crystal, space group, system, method, work function [eV]
(100) cubic Cu3As surface, -, -, r2SCAN meta-GGA, 4.85
(112) Nd2Ni2Al surface, Immm, no spin, r2SCAN meta-GGA, 3.27
(010) Nd2Ni2In surface, Cmmm, no spin, r2SCAN meta-GGA, 4.13
(112) Nb3Au2 surface, I4/mmm, -, r²SCAN+rVV10, 4.41
AgHfTi2S6, P-31m, (2-1-12) surface, r2SCAN meta-GGA, 5.07
(113) TaIr7 surface, P4/mmm, -, r2SCAN meta-GGA, 5.20
(110) ZrVB4 surface, Pbam, -, r2SCAN meta-GGA, 4.56
(313) Pd6PtAu2Cd9 surface, Cmmm, -, r2SCAN meta-GGA, 4.52
(310) Nb2VAl surface, Fm-3m, -, r²SCAN+rVV10, 4.03
Sr4HfIr2TaO12, P-1, (112) surface, r2SCAN meta-GGA, 4.53
(0001) CsNb3Ge5 surface, P6/mmm, -, r²SCAN+rVV10, 3.34
CoPd, P4/nmm, (102) surface, r2SCAN meta-GGA, 4.82
Zr2NbGe2, Immm, (321) surface, r2SCAN meta-GGA, 4.06
(10-13) W2Cr3Ga surface, P-3m1, -, r2SCAN meta-GGA, 4.28
Fe2SiB2, Cmmm, (111) surface, r2SCAN meta-GGA, 4.73
(112) Sr4PtBO3N surface, P4/nmm, -, DFT-LDA, 2.41